First-principles data

gas-phase dissociative electron attachment e⁻ + mmp → Me2CO + CH2OMe⁻ (rearranged), parent molecule: 1-methoxy-2-methyl-2-propoxyl radical
functional: B2GP-PLYP-D3(BJ)//ωB97X-D3(BJ)
remark: not checked against measurements
thermodynamic energy threshold E_thr at 0 K: -1.92 eV

the gas-phase reaction [CoCl2]2 → 2 CoCl2
functional: a collision-limit estimate on ωB97M(2)//PBE0-D3(BJ)
remark: not checked against measurements; a ground state's spin is unsure
upper bound on log10(k∞/s⁻¹) at 200 °C: 3.3
upper bound on log10(k∞/s⁻¹) at 300 °C: 5.7
upper bound on log10(k∞/s⁻¹) at 400 °C: 7.5

N_O + H near the interface of amorphous Al2O3 on amorphous InGaZnO4, at a depth of 2.5 Å in amorphous InGaZnO4 from interface 1
functional: r2SCAN
remark: one site in one model; includes a wider rearrangement of the stack; its depth differs with its charge; the passivant doesn't stay bonded at the defect; not checked against measurements
H binding energy relative to interstitial H 4.7 Å into a-InGaZnO4, positive if bound, EF at the VBM of a-InGaZnO4: -0.32 eV

amorphous In-Ga-Zn oxide (In:Ga:Zn = 1:2:1), O atom (bonded to 1 In, 1 Ga and 1 Zn; 2.64 Å from the defect) at interstitial H (charge -1; as H on metal; nearest metals Ga at 1.7 Å, In at 2.1 Å, In at 2.4 Å, Zn at 2.8 Å and In at 3.0 Å)
functional: r2SCAN
remark: not checked against measurements; a learned potential made the glass; usually not the lowest form at this charge; includes a lasting rearrangement of the glass; without the cell's charged background, about 0.2 eV higher per unit of positive charge; with the core hole its sign may differ
initial-state O 1s core-level binding energy shift relative to the O average in the defect-free film: -0.38 eV
defect-induced initial-state shift in the O 1s binding energy of the same atom: -0.16 eV

beta-Si3N4, Be(i) defect, ground-state configuration along the migration path
functional: r2SCAN
remark: a rival form or path lies close; not checked against measurements
trace of the relaxation volume tensor for q = +2, EF at the VBM: 5.2 Å^3
relaxation volume in charge state +2 with the Fermi level at the conduction band minimum: 9.8 Å^3

monoclinic HfO2, Si(Hf)–C(O), charge +4, at a 3-fold site of O, C1 symmetry, local vibrational mode: the 3rd highest of 3
functional: r2SCAN
remark: its lab check passed, but had no case like this; may lie within the host's longitudinal optical band
harmonic frequency ω: 865 cm-1
harmonic LVM frequency (defect carbon as ¹³C instead of ¹²C): 860 cm-1
ω_harm (defect ²⁸Si → ³⁰Si): 860 cm-1

zincblende BN, P(N) defect, neutral defects at 1e20 cm⁻³
functional: HSE06 (partly with r2SCAN force constants) + T-matrix and Boltzmann transport
remark: the same calculation in r2SCAN missed its lab check
relative decrease in lattice thermal conductivity κL at room temperature: 38 %
added lattice thermal resistivity Δ(1/κL) at room temperature: 0.69 m K/kW

aqueous cleavage of the Sb-O bond of Sb(OH)2-OSb(OH)2 (a cluster model of the native oxide of a III-V compound of Sb) by HCl, extra explicit H2O: 3, etchant: 1 mol/L, preassociated, mechanism: associative
functional: r2SCAN-D4/SMD//B3LYP-D4
remark: this method missed its lab check
Gibbs energy of activation at 25 °C taken as the largest increase from the reactants or any preceding minimum on or off the reaction path: 16.2 kJ/mol
log10 of the per-bond transition state theory rate in s⁻¹ at 25 °C with 1 M preformed etchant complex: 9.9